First-principles data

We ran a collision-limit estimate on CCSD(T)//PBE0-D3(BJ) on the gas-phase reaction HfCl3(NCO) → HfCl3 + NCO (remark: not checked against measurements) and found that its log10 of an upper bound on the high-pressure rate constant in s⁻¹ (200 °C) is -38.8, its log10 of an upper bound on the high-pressure rate constant in s⁻¹ (300 °C) is -28.9 and its log10 of an upper bound on the high-pressure rate constant in s⁻¹ (400 °C) is -21.8. When the dissociation of adsorbed BH2Cl into adsorbed BHCl and H on Rh(111) is calculated with RPBE//rev-vdW-DF2 (remark: not checked against measurements), the reaction energy (each species adsorbed separately) is 0.28 eV. We ran ωB97M-V//ωB97X-D3(BJ) on gaseous GeH2(OMe2) (name: (dimethyl ether)dihydridogermanium) and found that its change in the cation's energy on relaxing from the neutral's geometry is -0.75 eV. We ran rev-vdW-DF2 on the SiFI* ⟶ SiF* + I* dissociation on the mixed Ru/Si-terminated (110) facet of RuSi (CsCl type) (remark: not checked against measurements) and found that its reaction energy (each species adsorbed separately) is -0.37 eV. We ran rev-vdW-DF2 on a 4-atom Pt nanocluster on the clean (10-10) face of wurtzite-type ZnO (lowest form found, unreacted with the surface) (remark: the same calculation in r2SCAN+rVV10 missed its lab check; rests on an intact structure that is metastable against reacting with the surface; the program warned about an electronic state; the flat form isn't level) and found that its binding energy per atom against free atoms (positive if bound) is 4.19 eV. When the reaction AsH3(g) → AsH2* + H* (dissociative adsorption) at the two atoms of one dimer (bare Si and bare Si) on clean Si(001)-(2×1) with a single subsurface Ge dopant atom just under the site (2.36 nm² cell) is calculated with r2SCAN+rVV10, the As-Si distance at the transition state (a bond that the reaction forms) is 2.40 Å, the H-Si distance at the transition state (a bond that the reaction forms) is 2.13 Å, the As-H distance at the transition state (a bond that the reaction breaks) is 1.64 Å and the lower bound on the transition state's imaginary frequency is 847 cm-1. When the pre-reaction adduct of MoOF4 with the OSiH2OSiH2 ring en route to MoO(OSiH2OSiH2F)F3 in the gas phase (singlet; second reactant: a molecular model of a siloxane ring of two Si; surface modeled: silica) is calculated with ωB97X-D3(BJ), the Si-F distance (bond that the reaction forms) is 2.90 Å and the Si-F Mayer bond order (bond that the reaction forms) is 0.03. When the reaction CH3C(C)CH2* → CH3C(C)CH* + H* on Al-terminated Al3Ti(110) is calculated with harmonic transition-state theory on r2SCAN+rVV10//rev-vdW-DF2 (remark: the same calculation in rev-vdW-DF2 missed its lab check on barriers), the log10 of the forward rate constant in s⁻¹ (200 °C) is 1.9, the log10 of the forward rate constant in s⁻¹ (300 °C) is 4.0, the log10 of the forward rate constant in s⁻¹ (400 °C) is 5.5 and the log10 of the backward rate constant in s⁻¹ (300 °C, per site at unit coverages) is 3.0. We ran r2SCAN+rVV10 on the etch step (*NH)(*O)2SiF + HF(g) + H2O(g) → (*NH)(*O)SiF2 + *OH + H2O(g) (HF breaking the Si-O back bond, with H2O as the proton's relay; NH in place of one of the site's O neighbours) on α-cristobalite SiO2(101) with 4.9 single silanols per nm² (1.63 nm² cell) (remark: this method missed its lab check on barriers; a better way to the gas may need less) and found that its overall barrier (largest rise from any state to a later one, desorption included) is 1.42 eV. When the aqueous cleavage of the Si-O bond of Si(OH)-O at a bridgehead of the cage Si(OSiH2O)3SiH (a cluster model of SiO2) by water (3 further explicit waters, in pure water, associative path) is calculated with LC-ωPBE-D3(BJ)/SMD//B3LYP-D4 (remark: this method missed its lab check), the Gibbs energy of the reactant complex relative to the separated reactants (25 °C) is 16.1 kJ/mol, the Gibbs energy of the first transition state relative to the separated reactants (Si-O forms, 25 °C) is 52.2 kJ/mol, the Gibbs energy of the intermediate relative to the separated reactants (adduct, 25 °C) is 47.7 kJ/mol, the Gibbs energy of the second transition state relative to the separated reactants (Si-O breaks and 3 H transfers, 25 °C) is 90.1 kJ/mol and the Gibbs energy of the product complex relative to the separated reactants (25 °C) is 18.3 kJ/mol. When a vacancy on N's site in BN (space group F-43m) (charge +3, no free-carrier scattering, 1e20 defects/cm³) is calculated with PBEsol (partly with r2SCAN force constants) + T-matrix and Boltzmann transport (remark: the same calculation in r2SCAN missed its lab check on dopants that give free carriers; the defect's scattering is probably a little low; a lower structure may have been missed; this charge state may not be the stable one), the lattice thermal conductivity at 300 K (free paths limited by boundaries to 20 nm) is 49.3 W/(m K), the lattice thermal conductivity at 300 K (free paths limited by boundaries to 100 nm) is 107 W/(m K) and the lattice thermal conductivity at 300 K (free paths limited by boundaries to 1000 nm) is 196 W/(m K). We ran PBE0-D3(BJ)//ωB97X-D3(BJ) on gaseous GaMe2(iPr) (name: isopropyldimethylgallium) and found that its vertical ionization energy is 8.50 eV.